DFT results

compound	case	theory	remark	result
(101) surface of α-cristobalite SiO<sub>2</sub> with 4.9 Q³ silanols/nm²	band of the bend of OH bonded to Si (mixed with the Si-O stretch of OH bonded to Si; motion of the slab's own bonds; 3 modes per cell) at the reacting site before the step O-HfBr3* + H2O → O-HfBr2(OH)* + HBr (earlier: HfBr4 binds at O-H and loses Br as HBr), 1.6 nm² surface cell	PBEsol	such values missed their lab check in r2SCAN+rVV10; less sure, as it couples to atoms that were held	intensity-weighted harmonic frequency ΣI_iω_i/ΣI_i 860 cm-1
hexagonal lanthanum(III) oxide	nitrogen–vacancy complex (N<sub>O</sub>–Vac<sub>O</sub>), charge 0, spin 1/2, on the O site with 6 La at a mean 2.73 Å and the O site with 4 La at a mean 2.39 Å, about Cs symmetry, nucleus: La with 6 O at 2.30 to 2.73 Å, with the most spin	PBEsol on HSE06 geometries	the isotropic part lacks core polarization	A<sub>iso</sub>(¹³⁹La) 154 MHz; anisotropic ¹³⁹La hyperfine coupling constant b (A∥ = a + 2b) 22.6 MHz